At the PET-OMAD-S (machine-learned potential) level, AgTaCu2 in P-6m2, No. 187 shows a compression modulus of 142 GPa.

At the r²SCAN+D3(BJ)-ATM level, Be2Zn2Te3Se in Pm shows an average high-frequency dielectric constant of 6.999 and an isotropically averaged refractive index n(λ → ∞) of 2.646.